amorphous In-Ga-Zn oxide (In:Ga:Zn = 1:1:2), O atom (bonded to 1 In and 2 Ga at 1.80 to 2.09 Å), defect-free, quenched sample 2 | HSE06 on r²SCAN geometries (remark: such values missed their lab check; a learned potential made the glass) | ¹⁷O C_Q 4.07 MHz
an adlayer of SiH3 on Si-terminated HfSi(210) (axes b < c < a), 1.07 nm² cell | rev-vdW-DF2 | work function for an areal density of 0.9 adsorbates per nm² 4.21 eV | average Bader charge per adsorbate at a coverage of 0.9 nm⁻² -0.49 e | work function for an areal density of 1.9 adsorbates per nm² 4.80 eV | average Bader charge per adsorbate at a coverage of 1.9 nm⁻² -0.44 e | work function for an areal density of 2.8 adsorbates per nm² 4.61 eV | average Bader charge per adsorbate at a coverage of 2.8 nm⁻² -0.44 e
a-InZnO (In:Zn = 1:3), Zn atom (bonded to 4 O; 2.69 Å from the defect) (the lower in coupling of 2 such) at an O vacancy holding one H (charge +1; as H on metal; the missing O was bonded to 2 In and 1 Zn; nearest metals Zn at 1.8 Å, In at 2.1 Å, Zn at 2.7 Å, In at 2.7 Å and Zn at 2.9 Å) | DFT (r2SCAN) (remark: such values missed their lab check; a learned potential made the glass; includes a lasting rearrangement of the glass) | ⁶⁷Zn C_Q -23.9 MHz | quadrupolar asymmetry parameter ηQ 0.82
gas-phase dissociative ionization e⁻ + Rh(EtCp)(cod) → Rh(EtCp)⁺ + cod + 2 e⁻, cod: 1,5-cyclooctadiene | ωB97M-V//ωB97X-D3(BJ) (remark: not checked against measurements) | thermochemical threshold Eth(0 K) 9.75 eV
wurtzite ZnO [P63mc], C on O's site | hybrid DFT (HSE06) | nearest-neighbour C–Zn distance, charge state -1 1.95 Å | off-center distance of the C dopant, charge state -1 0.03 Å
(110)-oriented silicon with hydrogen surface termination outside the reaction site, band of the Si-H stretch of SiH bonded to three Si (3 modes per cell) at the reacting site after the step BH3(g) → BH2* + H* (at two bonded surface atoms (bare Si and bare Si)), supercell cross-section 1.3 nm² | DFT (PBEsol) (remark: the product may have lower forms) | mean bond distance of the stretching bonds 1.506 Å
substitutional Pt on one Si site 1.5 Å below the Si-terminated IrSi(011) surface, shortest axis b, longest axis c | r²SCAN+rVV10 on rescaled rev-vdW-DF2 geometries (remark: the same calculation in rev-vdW-DF2 missed its lab check on pure metals; reference state: a whole plane shifted sideways, so it may depend on the slab's size) | solute segregation energy (zero at the corresponding site 4.5 Å deep, negative where this site is more stable) -0.51 eV
amorphous HfO₂ with 6.7×10¹⁴ OH/cm², reaction O-H* + HfCp2Cl2 → O-Hf(C5H5)Cl2* + CpH (HfCp2Cl2 = dichlorobis(cyclopentadienyl)hafnium) at a full inhibitor layer of butanethiol (bound by BuSH + OH* → C4H9S* + H2O; 3.3 per nm²), simulation cell cross-section 1.19 nm² | HSE06-D3(BJ)//r²SCAN+rVV10 (remark: not checked against measurements; a surface atom is drawn up, over an unknown barrier; one patch of a glass that a learned potential made) | reaction energy from the separated reactants to the adsorbed products 0.20 eV | ΔE_rxn (separated reactants → separated products) 0.44 eV
the gas-phase reaction As(OtBu)3 → As(OH)(OtBu)2 + Me2C=CH2 | r²SCAN-D4//PBE0-D3(BJ) (remark: not checked against measurements) | 298 K reaction enthalpy 56.6 kJ mol⁻¹
CoSi₂ [Fm3̄m], unsupported 1.24-nm-thick nanosheet with (100) faces, made, 9 atomic layers, Si-terminated on both sides, ordered H adlayer of 7.1 atoms/nm² on the top surface | RPBE on rescaled r²SCAN geometries (remark: this method missed its lab check on elements' work functions) | work function Φ averaged over both faces 4.65 eV
W, (001) single crystal, transport along [100], fully diffuse surface scattering (p = 0) | r²SCAN + a Boltzmann size-effect model | ρ_film (5 nm, 295 K) 15.5 micro-ohm cm | ρ_film (10 nm, 295 K) 10.7 micro-ohm cm | ρ_film (20 nm, 295 K) 7.85 micro-ohm cm
alpha-V₂C | rev-vdW-DF2 | d_min(C-C) 2.893 Å | minimum C-V distance 2.004 Å | d_min(V-V) 2.693 Å
O₂ interstitial in amorphous Ga-Zn oxide with a cation ratio of Ga:Zn = 1:5, void-adjacent site, q = 0 geometry: triplet O₂, no metal bond on one O, d(O–Zn) = 2.47 Å for the other, EF = E_CBM, referenced to gas-phase O₂ | hybrid DFT (HSE06) (remark: a learned potential made the glass; not checked against measurements, and a related check on crystals missed; without dispersion; one site in one model) | E^f (q = 0) 1.21 eV | E^f (q = -1) 0.25 eV
wet-etch step in which aqueous F⁻ breaks the Si(OH)F-Si bond on a Si(100)-like edge of the H-capped Si10 cage, associative attack at 1 molar etchant, with 3 more water molecules included explicitly | PBE0-D3(BJ)/SMD//B3LYP-D4 (remark: this method missed its lab check) | ΔG‡ at 25 °C (maximum rise in G from the reactants or any prior minimum) 29.2 kJ mol⁻¹ | log10 of the Eyring rate constant per bond (s⁻¹) at 25 °C and 1 M etchant 7.7
SnF₄(001), reaction Sn(acac)3* + F* + Sn(acac)2(g) → Sn(acac)4* + SnF(acac)(g) at a top Sn atom (originally bonded to 6 F), 1.65 nm^2 surface supercell | RPBE//r²SCAN+rVV10 (remark: not checked against measurements; a state is an ion pair, not a neutral adsorbed molecule; a state may be metastable; crowded by its periodic images) | reaction energy of the ligand uptake step 0.16 eV
Ta at a (112̄1)[11̄00] STGB in hcp Ru, solute concentration per unit boundary area: 1.19 nm⁻² | DFT (r2SCAN) (remark: this method missed its lab check) | segregation energy at the most favorable segregation site, referenced to the lowest-energy bulk Ru site (negative means segregation is favorable) -0.34 eV
SiF₃N(CH₃)₂* → N(CH₃)₂* + SiF₃* on hex. MoSi₂(101̄1) (Si-term.) | r²SCAN+rVV10//rev-vdW-DF2 (remark: not checked against measurements) | reaction energy with each species adsorbed separately -0.61 eV
aqueous-phase reaction between SiH₃F and H₂O forming SiH₂F(OH) and H₂, solutes in molecular (undissociated) form, 1 M in pure water, implicit solvation only | PBE0-D3(BJ)/SMD//B3LYP-D4 (remark: checked against only a few measurements) | change in Gibbs energy on reaction at 25 °C -78.7 kJ mol⁻¹
reaction ScCp3(g) + 6 Al(CH3)3(g) → Al3Sc(s) + 3 AlCp(g) + 18 CH3(g) | RPBE//rev-vdW-DF2 (remark: this method missed its lab check, putting depositions too far uphill) | reaction energy (electronic) 32.90 eV | reaction free energy at 200 °C with each gas at 1 bar 22.29 eV | reaction free energy at 300 °C with each gas at 1 bar 20.42 eV | reaction free energy at 400 °C with each gas at 1 bar 18.58 eV
a-InGaZnO (In:Ga:Zn = 2:1:2), O atom (bonded to 2 In and 1 Ga at 1.88 to 2.15 Å), melt-quench model no. 1, without defects | r²SCAN with semicore states (remark: such values missed their lab check; a learned potential made the glass) | ¹⁷O C_Q 4.06 MHz
a-Ta₂O₅ surface, OH coverage 4.7 nm⁻², reaction O-H* + Zr(NMe2)4 → O-Zr(NMe2)3* + HNMe2 (first ligand exchange), periodic surface cell, 1.27 nm² | r²SCAN+rVV10 (remark: one patch of a glass that a learned potential made; other bonds change too) | product-state bond length of the newly formed Zr–O bond 1.99 Å
gas-phase reaction Hf(MeCp)2(CH3)2 + HOSiH2OSiH2OH → Hf(OSiH2OSiH2OH)(MeCp)(CH3)2 + MeCpH, path: direct proton transfer from the second OH; second reactant: a molecular model of a pair of neighbouring silanols; surface modeled: silica; MeCpH: 1-methylcyclopentadiene | transition-state theory with Eckart tunneling on ωB97M-V//ωB97X-D3(BJ) (remark: not checked against measurements; part of the path wasn't followed, so the barrier may be higher) | decadic logarithm of the fraction of reactive collisions in the infinite-pressure limit at 100 °C -18.3 | decadic logarithm of the fraction of reactive collisions in the infinite-pressure limit at 200 °C -16.2 | decadic logarithm of the fraction of reactive collisions in the infinite-pressure limit at 300 °C -14.8 | decadic logarithm of the fraction of reactive collisions in the infinite-pressure limit at 400 °C -13.8
slab model of the monoclinic ZrO₂ (1̄11) surface (P21/c, free-standing, 6 cation layers), bare, doped with 1 Ti for Zr per 44 Å² cell, dopants in the middle layers | r²SCAN on r²SCAN+rVV10 geometries (remark: not checked against measurements) | solution energy relative to rutile TiO₂ and monoclinic ZrO₂ 0.387 eV per Ti | size of the change in the vacuum-level discontinuity caused by doping 0.08 eV
the gas-phase reaction Mo(CO)5 + Si(NH2)(OSiH3)3 → MoH(NHSi(OSiH3)3)(CO)5, second reactant: a molecular model of an amino group on oxide; surface modeled: silicon oxynitride | r²SCAN-D4//ωB97X-D3(BJ) (remark: not checked against measurements) | enthalpic barrier at 298 K from infinitely separated reactants along the singlet reaction path 76.7 kJ mol⁻¹
bare alpha-Al₂O₃ (0001), surface Al atom (bonded to 3 O, and to Cl of the adsorbate; 0.3 Å above the adsorbate-free surface's top heavy atom; one of 3 alike) beside intact adsorbed TaCl5, at a coverage of 0.73/nm² | HSE06 ΔSCF on r²SCAN+rVV10 geometries (remark: its lab check passed, but had no case like this; its calibration, in a metal, may not carry over) | Al 2p3/2 binding energy (referenced to the vacuum level of the adsorbate-free surface, calibrated to one measured line) 78.87 eV
wurtzite GaN [P63mc], As on Ga's site, net spin 1 μB at charge +1 and 0 μB at charge 0 | DFT (r2SCAN) (remark: one charge is never the lowest (negative U); one vibration describes it poorly; such values missed their lab check) | mean number of phonons emitted (Huang–Rhys factor) on relaxing in charge state +1 from the charge 0 geometry 45 | effective phonon energy ħΩ in charge state +1, along the +1/0 configuration coordinate 26 meV | effective phonon energy ħΩ in charge state 0, along the +1/0 configuration coordinate 32 meV | FWHM at 0 K of the luminescence from hole capture by a centre of charge 0 0.44 eV
monoclinic (P21/c) Hf0.5Zr0.5O2 with La on 12.5% of the cation sites and Ta on 12.5% of the cation sites, stress-free, one quasi-random Hf12Zr12La4Ta4O64 cell | DFT (PBEsol) | direction-averaged clamped-strain static permittivity 22.2 | minimum principal value of the static relative permittivity tensor at fixed strain 17.6 | intermediate principal value of the clamped static dielectric tensor 23.2 | highest principal static relative permittivity at constant strain 25.7
tetragonal (P42/nmc) HfO2 with Sr on 6.25% of the cation sites and compensating vacancies on 3.12% of the O sites, clamped to the polar phase's (111) plane at +2% biaxial strain, in its own lowest orientation, one quasi-random Hf30Sr2O62 cell | r²SCAN+rVV10 (remark: the tetragonal cell is distorted, and is tetragonal only on average) | mass density 9.941 g/cm3 | effective frequency of the polar lattice vibrations 249 cm^-1
an isolated pair of neutral N and Lu atoms, lowest electronic state found, relative to the separate atoms | scalar-relativistic CCSD(T) (remark: not checked against measurements) | interatomic potential at 0.6 Å 408.5 eV | interatomic potential at 0.7 Å 229.4 eV | interatomic potential at 0.8 Å 128.7 eV | interatomic potential at 0.9 Å 72.41 eV | interatomic potential at 1.3 Å 5.960 eV | interatomic potential at 1.5 Å -0.620 eV
monoclinic Ga₂O₃, Ni-for-Ga substitution, Ga site in a shell of 6 O, mean radius 2.00 Å, charge states +1 and 0 with net moments of 0 μB and 1 μB respectively | DFT (r2SCAN) (remark: such energies were too low in their lab check) | vertical emission energy for radiative electron capture at charge state +1 1.35 eV
clean (100)-oriented TiN surface, reaction RuO4 → RuO3* + O* at a full inhibitor layer of CF3COOH (bound by CF3COOH → C2O2F3* + ½ H2; 5.6 per nm²), less one molecule per cell,, surface cell area 1.78 nm², p = 10 Pa | transition-state theory on optB88-vdW//r²SCAN+rVV10 (remark: not checked against measurements; the product can fall back, so it assumes a further step that takes 1 s; with estimated vibrations) | log₁₀ of the net reaction rate per surface site (s⁻¹) at 150 °C, side reactions ignored -7.6 | log₁₀ of the net reaction rate per surface site (s⁻¹) at 250 °C, side reactions ignored -5.9 | log₁₀ of the net reaction rate per surface site (s⁻¹) at 350 °C, side reactions ignored -4.8
decomposition of surface-bound MoOCl₄ to surface-bound MoOCl₃ and chlorine adatom on Mo(110) | rev-vdW-DF2 (remark: this method missed its lab check; the saddle has no imaginary mode on a rigid slab; it probably has a faster way to split; the saddle is mainly another motion than the bond's breaking) | activation barrier relative to the adsorbed reactant 0.00 eV | energy of the activated complex relative to the reactant in the gas phase -6.07 eV